Computed values

When HfGe5N8 [I-4, tetragonal] is calculated with r²SCAN+D3(BJ), the total (electronic + ionic) dielectric constant is 15.2. When geikielite (magnesium titanate) [R-3, rhombohedral] (under biaxial strain of +1% in the (11-20) plane) is calculated with r2SCAN, the total (electronic + ionic) dielectric constant is 18.5. As measured, unstrained MgTiO3 (R-3) has a static permittivity of 17. When BaAgO4 [P-1] is calculated with PBEsol (remark: doubtful: it relaxed to a cell whose proportions differ from the given one's by over 8%), the total (electronic + ionic) dielectric constant is 12.2. We ran r2SCAN on HfSn2GeO8 [Cmm2] and found that its total (electronic + ionic) dielectric constant is 14.7. We ran PBEsol on RbNaAuSb [Ama2] (remark: doubtful) and found that its total (electronic + ionic) dielectric constant is 17.2. When AuScBa2O6 [Fm-3m, cubic] is calculated with PBEsol, the total (electronic + ionic) dielectric constant is 24.0. When ZnCdBe2S4 [P3m1, trigonal] is calculated with r²SCAN+D3(BJ)-ATM, the total (electronic + ionic) dielectric constant is 8.2. We ran r2SCAN on InNa2I3 [Immm, orthorhombic] and found that its total (electronic + ionic) dielectric constant is 13.2. We ran PBEsol on PtCs2Cl2Br2 [Pmm2, orthorhombic] (under biaxial strain of -2% in the (001) plane) and found that its total (electronic + ionic) dielectric constant is 5.1. When CdMgGe2P3As [P1, triclinic] (uniaxial strain ∥ [010]: +1.5%) is calculated with PBEsol (remark: doubtful), the total (electronic + ionic) dielectric constant is 14.2. We ran PBEsol on Zn2Sn3SeSTe3 [Cm, monoclinic] (at the lattice parameters of Pb3Zn2SeSTe3) (remark: doubtful) and found that its total (electronic + ionic) dielectric constant is 22.4. When Cu2SrSe2 [I4/mmm, tetragonal] is calculated with PBEsol (remark: doubtful), the total (electronic + ionic) dielectric constant is 25.9. When Al3Ga2InP6 [P3m1, trigonal] is calculated with PBEsol (remark: doubtful), the total (electronic + ionic) dielectric constant is 11.7. When lutetium oxide [Pnma, orthorhombic] is calculated with r2SCAN, the total (electronic + ionic) dielectric constant is 24.6. Experimentally, Lu2O3 (Ia-3) has a static permittivity of 12.9 (293 K, at 0.5 to 1.5 MHz). We ran r2SCAN on InYLi2SeS3 [Pm, monoclinic] and found that its total (electronic + ionic) dielectric constant is 23.4. We ran r2SCAN on K2TeBr4 [I4/mmm, tetragonal] and found that its total (electronic + ionic) dielectric constant is 7.2. We ran r2SCAN on Ta2Ca3O8 [R-3m, rhombohedral] and found that its total (electronic + ionic) dielectric constant is 36.7. When YLaNa2Se4 [P2/m, monoclinic] is calculated with PBEsol, the total (electronic + ionic) dielectric constant is 14.7. When NaLa2TaS2O4 [P1] is calculated with r2SCAN, the total (electronic + ionic) dielectric constant is 20.9. We ran PBEsol on TiSiO4 [Cmmm] (remark: doubtful) and found that its total (electronic + ionic) dielectric constant is 103.1. Measurements on Ti0.5Si0.5O2 (alloy) find a static permittivity of 23 (sol-gel film calcined at 600 C, 0.5 kHz to 13 MHz, approximate). When RbCl2 [I4/mmm, tetragonal] is calculated with r2SCAN, the total (electronic + ionic) dielectric constant is 8.7. When Zn4MgSSe4 [R3m, rhombohedral] is calculated with PBEsol, the total (electronic + ionic) dielectric constant is 9.6. When Li6Br2I3Cl [P1, triclinic] is calculated with r2SCAN, the total (electronic + ionic) dielectric constant is 5.0. We ran PBEsol on CuNa2RbO2 [I4/mmm, tetragonal] and found that its total (electronic + ionic) dielectric constant is 14.4. We ran PBEsol on GaIn2YN4 [Pm, monoclinic] (remark: doubtful) and found that its total (electronic + ionic) dielectric constant is 13.4. When Zn2GeSiN4 [I-4, tetragonal] is calculated with GAM, the total (electronic + ionic) dielectric constant is 10.5. We ran PBEsol on Y2H2O2SeS [Pm, monoclinic] and found that its total (electronic + ionic) dielectric constant is 10.9. We ran PBEsol on MgZn3Se3Te [Amm2] (-1.5% biaxial strain in the (001) plane) (remark: doubtful) and found that its total (electronic + ionic) dielectric constant is 9.8. When Al3As2Sb [Imm2, orthorhombic] is calculated with PBEsol (remark: doubtful), the total (electronic + ionic) dielectric constant is 12.4. We ran PBEsol on rubidium hydrosulfide [P21/m, monoclinic] (under biaxial strain of -1.5% in the (010) plane) and found that its total (electronic + ionic) dielectric constant is 6.7. When KAcSe2 [R-3m, rhombohedral] (under biaxial strain of -1% in the (0001) plane) is calculated with PBEsol, the total (electronic + ionic) dielectric constant is 11.7. We ran r2SCAN on SnCs2P2 [Ibam, orthorhombic] and found that its total (electronic + ionic) dielectric constant is 10.5.